First-principles data

reaction of Sn(CH₃)(NH₂)₃ with NH₃ to form Sn(NH₂)₄ and CH₄ in the gas phase by ωB97M-V//ωB97X-D3(BJ) -> Eckart tunnelling factor κ at 100 °C for the highest TS 6.4, Eckart tunnelling factor κ at 200 °C for the highest TS 2.7, Eckart tunnelling factor κ at 300 °C for the highest TS 1.9, Eckart tunnelling factor κ at 400 °C for the highest TS 1.6
2H-MoTe2 in P63/mmc, Bi on Mo's site, with the pure elements as reservoirs by rev-vdW-DF2 with HSE06 band edges (remark: not checked against measurements) -> formation energy with the Fermi level at midgap 3.40 eV, favoured charge state with the Fermi energy at the middle of the band gap -1 e
aminated monoclinic HfO2(001), with 3.8 bridging NH2 and 3.8 bridging OH per nm², surface Hf atom (bonded to 6 O and N, and to F of the adsorbate; 1.4 Å below the adsorbate-free surface's top heavy atom) beside reacted XeF2 (split into Xe (with no bond to the surface) and 2 × F (on Hf)), coverage 0.95 per nm² by HSE06 ΔSCF on r2SCAN+rVV10 geometries (remark: its lab check passed, but had no case like this; the surface is metastable, as it has a lower form; its calibration, in a metal, may not carry over; other products may be lower; less sure for a transition metal in a compound) -> Hf 4f7/2 core-level binding energy (CLBE, from the surface's pre-adsorption vacuum level, aligned to one measured peak) 21.00 eV
AlN(10-10), with one NH2 on each top Al and one H on each top N, reaction N-H* + Si2Cl6 → N-Si(SiCl3)Cl2* + HCl (first ligand exchange; SiCl3 = trichlorosilyl), 0.93 nm² cell by r2SCAN+rVV10 -> zero-point vibrational energy (ZPVE) correction to the adsorption energy prior to reaction 0.07 eV, vibrational zero-point energy of the separated products relative to the separated reactants -0.12 eV
amorphous 1:4:1 indium-gallium-zinc oxide, Ga atom (neighbours O at 1.89, 1.91, 1.99 and 2.06 Å; H at 1.58 Å; nearest metal In at 2.99 Å; 1.58 Å from the defect) at an O vacancy holding one H (charge -1; as H on metal; the missing O was bonded to 2 Ga; nearest metals Ga at 1.9 Å, Ga at 2.3 Å, Zn at 2.6 Å, Ga at 2.9 Å and Zn at 3.0 Å) by LAK on r2SCAN geometries (remark: such values missed their lab check; a learned potential made the glass; metals trap two of the electrons, and in HSE06 such forms are almost never as stable as charge +1) -> C_Q (e²qQ/h) of ⁷¹Ga -20.2 MHz, quadrupole asymmetry parameter η 0.10
beta-Ga₂O₃, gallium-site lithium adjacent to gallium-site zirconium, charge 0, spin 1/2, on the Ga site with 4 O at a mean 1.84 Å and the Ga site with 6 O at a mean 2.00 Å, about C1 symmetry, nucleus: Ga with 4 O at 1.83 to 1.86 Å, 3.28 Å from the atom with the most spin by HSE (remark: the sign means little, as η is near 1) -> ⁶⁹Ga quadrupolar coupling constant CQ 16.2 MHz, η 0.90
amorphous In-Ga-O with In:Ga = 2:1, In atom (bonded to 5 O; 2.89 Å from the defect) at an O vacancy (charge +2; the missing O was bonded to 2 In and 1 Ga; nearest metals In at 2.0 Å, In at 2.1 Å, Ga at 2.4 Å, In at 2.9 Å and Ga at 3.4 Å) by LAK on r2SCAN geometries (remark: such values missed their lab check, which had only other elements; a learned potential made the glass; includes a lasting rearrangement of the glass) -> ¹¹⁵In quadrupolar coupling constant C_Q 387 MHz
bare NiSi(010), in the setting Pnma, whose b is the shortest axis, C atom (bonded to 3 H and C; one of 8 alike) of intact adsorbed Ti(OiPr)4, coverage 0.44 per nm² by r2SCAN on r2SCAN+rVV10 geometries (remark: the thin slab distorts; the surface is metastable, as it has a lower form; partly dissociated, with a bond stretched by over 18%) -> C Bader charge (ground state) 0.17 e, Bader charge on core-ionised C, counting the hole's positive charge -1.11 e, increase in the adsorbate's Bader electron population with the core hole (an overestimate of the charge transfer) 0.40, max–min spread in initial-state C 1s chemical shifts among like atoms 0.61 eV
HNMe2 adsorbed on bare Au(111), coverage 0.86 per nm², intact by rev-vdW-DF2 (remark: the same calculation in r2SCAN+rVV10 missed its lab check; the real surface's reconstruction is left out) -> adsorption energy (negative if bound) -0.87 eV
amorphous Ga-Zn-O with Ga:Zn = 2:1, O atom (bonded to 2 Ga and 1 Zn; 3.02 Å from the defect) at an O vacancy (charge +2; the missing O was bonded to 2 Ga and 2 Zn; nearest metals Ga at 2.2 Å, Zn at 2.4 Å, Ga at 2.4 Å, Zn at 2.7 Å and Zn at 2.8 Å) by LAK on r2SCAN geometries (remark: such values missed their lab check; a learned potential made the glass) -> oxygen-17 quadrupolar coupling C_Q 4.97 MHz
AuAl₂ intermetallic in Fm3̄m, freestanding 1.04 nm (111) film, 9 atomic layers thick, Al surface and Au subsurface layers on each side, 0.87 Å apart before relaxation by PBEsol + non-self-consistent spin-orbit coupling on rescaled r2SCAN geometries -> g(EF), electronic density of states per atom at the Fermi level 0.558 states/(eV atom)
alpha-quartz SiO₂, silicon-site zirconium adjacent to interstitial copper, charge 0, spin 1/2, about C1 symmetry, nucleus: O with 1 Si at 1.59 Å and 1 Zr at 1.99 Å, 2.69 Å from the atom with the most spin by r2SCAN on HSE06 geometries (remark: this charge is never the stable one; in a test radical the isotropic part was over 25% off the all-electron value) -> Fermi contact hyperfine coupling a_iso of ¹⁷O -33.6 MHz, ¹⁷O dipolar hyperfine coupling T (A∥ = a_iso + 2T) -13.2 MHz
reaction MoCp(CO)2(NO)* → Mo(cyclo[CCHCHCHCH])(CO)2(NO)* + H* on Mo(321) precovered with 10.8 NH per nm², supercell area of 1.67 nm² by rev-vdW-DF2 (remark: this method missed its lab check on clean surfaces' barriers; the barrier may be far too high, as the path may not begin at the reactant's lowest pose) -> transition-state energy referenced to the vapor-phase reactant -0.41 eV
gaseous GaEtCl, name: chloro(ethyl)gallium by G0W0@ωB97X-D3(BJ)//ωB97X-D3(BJ) (remark: not checked against measurements) -> binding energy of occupied level 13, counted from the highest, with levels of like energy grouped 24.6 eV, binding energy of occupied level 14, counted from the highest, with levels of like energy grouped 26.4 eV, binding energy of occupied level 15, counted from the highest, with levels of like energy grouped 26.6 eV
GaSb (F-43m) with Cd on 6.25% of the Ga sites (1.1×10²¹ cm⁻³), periodic array of neutral dopants, at the undoped r2SCAN+rVV10 lattice, no spin-orbit coupling by HSE06 on r2SCAN geometries (remark: this method missed its lab check) -> theoretical Δ(EC − EV) on doping for the host-like band edges -0.039 eV
an O vacancy near the interface of nitrided SiO2 on the polar faces of 4H-SiC, 0.6 Å into the amorphous SiO2 from interface 2, the C face, (000-1), of 4H-SiC against nitrided SiO2, total charge 0, reaction: Si-C + H2O → Si-OH + H-C by r2SCAN + harmonic transition-state theory (remark: one path at one site in one model; an end point may not be fully relaxed; may include a change elsewhere in the stack; only H's modes are counted; no tunnelling; not checked against measurements) -> kH/kD for the reverse reaction at 125 °C 1.4, kH/kD for the reverse reaction at 400 °C 1.4
Au atom dissolved interstitially in amorphous La₂O₃, mean of per-cell minimum-energy sites by HSE06 on r2SCAN geometries (remark: not checked against measurements; a learned potential made the glass; a charge between them is left out, as it didn't stay on the guest) -> (3+/+) CTL above the VBM 1.20 eV
amorphous In-Ga-O with In:Ga = 1:2, O atom (bonded to 2 Ga; 3.37 Å from the defect) at interstitial H (charge -1; as H on metal; nearest metals Ga at 1.8 Å, In at 2.1 Å, In at 2.4 Å, In at 3.3 Å and Ga at 3.5 Å) by LAK on r2SCAN geometries (remark: such values missed their lab check; a learned potential made the glass; usually not the lowest form at this charge; includes a lasting rearrangement of the glass; the sign means little, as η is near 1) -> oxygen-17 quadrupolar coupling C_Q -4.57 MHz
TaAl₃ intermetallic in I4/mmm, D022 structure, uniaxial tension along [100] at a constant hydrostatic pressure of 8 GPa, all other stress components relaxed, stress and strain measured from the hydrostatic state by r²SCAN -> lateral strain in the [010] direction at 1% elongation -0.4 %, lateral strain in the [010] direction at 2.5% elongation -0.9 %, lateral strain in the [010] direction at 5% elongation -1.7 %, lateral strain in the [010] direction at 7.5% elongation -2.6 %, lateral strain in the [010] direction at 10% elongation -3.6 %, lateral strain in the [010] direction at 12.5% elongation -4.8 %
CHC(O)CHC(O)O* → CC(O)CHC(O)O* + H* on Pt(111) by rev-vdW-DF2 (remark: not checked against measurements) -> ΔrE for separately adsorbed species 0.06 eV
tetragonal SnO, oxygen vacancy defect adjacent to interstitial hydrogen, charge +1, Cs but nearly D2d symmetry, atom: the defect's H, with 4 Sn and 4 O as neighbours by r²SCAN (remark: the H fills the vacancy) -> Einstein wavenumber ν̃_E in the stiffest direction with the remaining atoms held fixed 850 1/cm, middle principal Einstein frequency of the atom with the rest of the lattice held fixed 830 1/cm, Einstein wavenumber along the softest principal axis (all other atoms fixed) 416 1/cm
pristine wurtzite ZnO(101̄0), C atom (in C2H5; bonded to 2 H and C, and to Zn of the surface) of the adsorbed product of the step ZnEt2 → ZnEt* + Et*, at a coverage of 0.75/nm² by r2SCAN on r2SCAN+rVV10 geometries (remark: the product may have lower forms) -> C Bader charge (ground state) -0.27 e, Bader charge on core-ionised C, counting the hole's positive charge -1.11 e, increase in the adsorbate's Bader electron population with the core hole (an overestimate of the charge transfer) 0.41
the product complex of the gas-phase ligand exchange MoBr4 + AlI3 → MoBr3I + AlBrI2, triplet by PBE0-D3(BJ)//ωB97X-D3(BJ) (remark: not checked against measurements) -> ΔH_298 with respect to the isolated reactants -86.9 kJ mol⁻¹
orthorhombic Ta₃N₅, interstitial gold by HSE (remark: a lower state may be missing; spin-orbit coupling matters here, and is left out; less sure for a partly filled d or f shell; this method missed its lab check) -> (3+/+) CTL above the VBM 0.67 eV, (3+/+) CTL below the CBM 1.60 eV
zinc-blende GaAs in F-43m, Pd on Ga's site, charge -1, spin 1, about C3v symmetry, nucleus: As with 3 Ga at 2.41 Å and 1 Pd at 2.46 Å, 2.46 Å from the atom with the most spin by r2SCAN on HSE06 geometries (remark: the ground state is unsure; sensitive to the k-mesh; rough, as it's sensitive to the k-mesh; the isotropic part lacks core polarization; in a test radical the isotropic part was over 25% off the all-electron value) -> A_iso(⁷⁵As) -12.9 MHz, axial component T of the As-75 hyperfine tensor (A∥ = a_iso + 2T) -2.75 MHz
a shorted capacitor of polar (Pca21) HfO2 (001) between W(110) electrodes, 8 cation planes thick, bcc W strained to fit the film, abrupt single-domain model, polarization counted from cubic fluorite, with 1/2 O removed for each outermost cation at its top interface, at the top electrode by r2SCAN+rVV10 (remark: this method missed its lab check; includes any change in the interface's bonding) -> switching-induced shift of the electron injection barrier (P away from minus toward the electrode) 0.36 eV, effective screening length λ_eff 0.029 Å
rutile GeO₂, germanium-site aluminum adjacent to germanium-site gallium, charge 0, spin 1, about Cs symmetry, nucleus: O with 2 Ge at 1.97 to 2.01 Å and 1 Ga at 2.06 Å, 3.0 Å from the atom with the most spin by r2SCAN on HSE06 geometries (remark: in a test radical the isotropic part was over 25% off the all-electron value) -> Fermi contact hyperfine coupling a_iso of ¹⁷O -32.2 MHz, ¹⁷O dipolar hyperfine coupling T (A∥ = a_iso + 2T) -41.7 MHz
metal-insulator-metal stack (amorphous HfO₂, TiN(001) electrodes), added F atom (bonded to 2 Hf at 2.14 Å and 1 Ti at 2.17 Å; 2.0 Å into the amorphous HfO2 from the electrode's outer plane) at F on O's site (2.0 Å into the amorphous HfO2 from the electrode's outer plane) in a stack by r2SCAN ΔSCF (remark: atoms' shifts narrowly missed their lab check; one small model of the interface; the stack has a lower, rebuilt form; the oxide's binding energies are probably too high) -> F 1s XPS peak position in binding energy (EF = 0, calibrated to one measured peak) 687.07 eV
AlAs in F-43m, Mn on Al's site at the Al core of the 30° Shockley partial, Burgers vector 1/6⟨112⟩, line along ⟨110⟩, glide plane (111), core structure: glide set, with its core atoms paired along the line, one defect per 16.1 Å of line by r²SCAN (remark: this method missed its lab check in Si; includes the potential of a charged line, which depends on the cell) -> binding energy to the dislocation (positive = attractive) for a mid-gap Fermi level, charge state +1 at the core and -1 in the bulk 0.46 eV, dislocation binding energy of the defect with charge +1, positive if attractive 1.84 eV, dislocation binding energy of the defect with charge -1, positive if attractive 0.06 eV
Zr at the Σ7 (0001) twist grain boundary in hcp Ru, one solute atom per 1.33 nm² by r²SCAN (remark: this method missed its lab check) -> lowest segregation energy, referenced to a substitutional site in bulk Ru (negative values favour segregation) -0.63 eV
amorphous 1:1:2 indium-gallium-zinc oxide, In atom (neighbours O at 2.03, 2.10, 2.11 and 2.17 Å; nearest metal Ga at 2.65 Å; 2.31 Å from the defect) at an O vacancy holding one H (charge 0; as H on metal; the missing O was bonded to 1 In and 2 Zn; nearest metals Zn at 1.7 Å, Zn at 2.0 Å, In at 2.3 Å, Zn at 3.0 Å and Zn at 3.1 Å) by r²SCAN (remark: a learned potential made the glass; this form is never the stable one in HSE06) -> s-orbital spin population in the atom's PAW sphere 0.051 electrons, p-projected spin density integrated over the atomic PAW sphere 0.059 electrons, d contribution to the atomic spin moment inside the PAW sphere 0.019 electrons
wurtzite ZnS with Mg on 4.17% of the cation sites, stress-free, one quasi-random Zn46Mg2S48 cell by r2SCAN+rVV10 (remark: not checked against measurements) -> ε⊥(0) relative to c at fixed strain 8.07, static relative permittivity εr along c at constant strain 8.55, electronic dielectric constant in the basal plane 5.32, high-frequency dielectric constant parallel to the c axis 5.43